According to r2SCAN, initial state alone, LiGa2Te4 in P-3m1 (element: Te) has an average tellurium 3d5/2 XPS binding energy (initial-state estimate) of 571.76 eV and a range of initial-state Te 3d5/2 binding energies across sites of 0.78 eV.